Computed values

pilsenite (Bi4Te3) (space group R-3m), (11-20) surface, 11.1 Å film
functional: PBE+D3(BJ)
electron work function: 4.30 eV